Q: What does N12 give for GaAl4As5 in Imm2?
A: The cell volume per atom is 22.3 Å³/atom.